Simulation summary

Calculations on the reaction [C2H3O2]* + HfCp2Cl2 → Cl* + [C2H3O2]Hf(C5H5)2Cl* (HfCp2Cl2 = dichlorobis(cyclopentadienyl)hafnium) at a full inhibitor layer of acetic acid (bound by AcOH → C2H3O2* + ½ H2; 7.6 per nm²), less one molecule per cell, on clean ruthenium (0001) surface (1.57 nm² surface unit cell, gas-phase pressure of 10 Pa) with transition-state theory on r²SCAN+rVV10 (remark: not checked against measurements; from a constrained structure, not a true saddle; with estimated vibrations) yield a log10 of the pre-exponential factor for the reaction from the adsorbed state in s⁻¹ at 250 °C of 11.6 and a decadic logarithm of the rate coefficient in s⁻¹ for reaction out of the adsorbed state at 250 °C of -5.5. Calculations on the reaction [C5H13O2Si]* + Ru(PhEt)(Et-chd) → [C5H13O2Si]Ru(PhEt)* + Et-chd (Ru(PhEt)(Et-chd) = (1-ethyl-1,4-cyclohexadiene)(ethylbenzene)ruthenium) at a full inhibitor layer of trimethoxy(propyl)silane (bound by Si(nPr)(OMe)3 + H* → SiC5H13O2* + CH4O; 2.8 per nm²), less one molecule per cell, on amorphous SiO₂ with 4.1 OH/nm² (1.45 nm² surface unit cell, gas-phase pressure of 10 Pa) with transition-state theory on r²SCAN+rVV10 (remark: not checked against measurements; from a constrained structure, not a true saddle; one patch of a glass that a learned potential made; the constraint may raise the top; the products lie above the transition state; the slab has a lower form; with estimated vibrations) yield a log10 of the pre-exponential factor for the reaction from the adsorbed state in s⁻¹ at 250 °C of 13.0 and a decadic logarithm of the rate coefficient in s⁻¹ for reaction out of the adsorbed state at 250 °C of -17.3. With transition-state theory on r²SCAN+rVV10, we obtain for the reaction Mo(NMe2)4 → Mo(NMe2)3* + NMe2* (Mo(NMe2)4 = tetrakis(dimethylamido)molybdenum) at a full inhibitor layer of acetylacetone (enol) (bound by Hacac → C5H7O2* + ½ H2; 3.3 per nm²), less one molecule per cell, on clean molybdenum (110) surface (1.54 nm² surface unit cell, gas-phase pressure of 10 Pa) (remark: not checked against measurements; a structure isn't fully relaxed; from a constrained structure, not a true saddle; with estimated vibrations) a log10 of the pre-exponential factor for the reaction from the adsorbed state in s⁻¹ at 250 °C of 9.4 and a decadic logarithm of the rate coefficient in s⁻¹ for reaction out of the adsorbed state at 250 °C of -5.9. With transition-state theory on r²SCAN+rVV10, we obtain for the reaction RuO4 → RuO3* + O* at a full inhibitor layer of benzotriazole (bound by benzotriazole → C6H4N3* + ½ H2; 5.0 per nm²) on bare TiN(100) (1.78 nm² cell, gas at 10 Pa) (remark: not checked against measurements; from a constrained structure, not a true saddle; the adsorbed precursor is ionized, so this holds only at about one per cell; the top may be a constrained point on the way into the layer; with estimated vibrations) a log10 of the pre-exponential factor for the reaction from the adsorbed state in s⁻¹ at 250 °C of 12.1 and a decadic logarithm of the rate coefficient in s⁻¹ for reaction out of the adsorbed state at 250 °C of -15.4. With transition-state theory on r²SCAN+rVV10, we obtain for the reaction BuPO3H2 → O2P(OH)Bu* + H* (by O-H scission; BuPO3H2 = butylphosphonic acid) on amorphous TiO₂ with 4.1 OH/nm² (1.46 nm² surface unit cell, gas-phase pressure of 10 Pa) (remark: this method missed its lab check on sticking probabilities; one patch of a glass that a learned potential made) a log10 of the pre-exponential factor for the reaction from the adsorbed state in s⁻¹ at 250 °C of 12.8 and a decadic logarithm of the rate coefficient in s⁻¹ for reaction out of the adsorbed state at 250 °C of 10.5. Calculations on the reaction Ru(tmm)(CO)3 → Ru(tmm)(CO)2* + CO (Ru(tmm)(CO)3 = tricarbonyl(trimethylenemethane)ruthenium) at a full inhibitor layer of acetic acid (bound by AcOH + OH* → C2H3O2* + H2O; 5.4 per nm²), less one molecule per cell, on amorphous Al₂O₃ with 7.2 OH/nm² (1.11 nm² surface unit cell, gas-phase pressure of 10 Pa) with transition-state theory on r²SCAN+rVV10 (remark: not checked against measurements; from a constrained structure, not a true saddle; one patch of a glass that a learned potential made; the reference layer relaxed to a lower form; the slab has a lower form; with estimated vibrations) yield a log10 of the pre-exponential factor for the reaction from the adsorbed state in s⁻¹ at 250 °C of 13.4 and a decadic logarithm of the rate coefficient in s⁻¹ for reaction out of the adsorbed state at 250 °C of -18.2. Calculations on the reaction [C4H12NSi]* + Hf(NMe2)4 → NMe2* + [C4H12NSi]Hf(NMe2)3* (Hf(NMe2)4 = tetrakis(dimethylamido)hafnium) at a full inhibitor layer of bis(dimethylamino)dimethylsilane (bound by SiMe2(NMe2)2 → SiC4H12N* + C2H6N*; 1.3 per nm²) on bare W(110) (1.48 nm² cell, gas at 10 Pa) with transition-state theory on r²SCAN+rVV10 (remark: not checked against measurements; from a constrained structure, not a true saddle; with estimated vibrations) yield a log10 of the pre-exponential factor for the reaction from the adsorbed state in s⁻¹ at 250 °C of 8.5 and a decadic logarithm of the rate coefficient in s⁻¹ for reaction out of the adsorbed state at 250 °C of -19.3. With transition-state theory on r²SCAN+rVV10, we obtain for the reaction O-H* + HfCp(OMe)3 → O-Hf(OMe)3* + CpH (HfCp(OMe)3 = (cyclopentadienyl)trimethoxohafnium) on OH-terminated a-MoO₃ (4.1 OH/nm²) as a model for molybdenum native oxide (1.46 nm² surface unit cell, gas-phase pressure of 10 Pa) (remark: this method missed its lab check on sticking probabilities; includes a rearrangement of the surface; one patch of a glass that a learned potential made; with estimated vibrations) a log10 of the pre-exponential factor for the reaction from the adsorbed state in s⁻¹ at 250 °C of 13.6 and a decadic logarithm of the rate coefficient in s⁻¹ for reaction out of the adsorbed state at 250 °C of 4.5.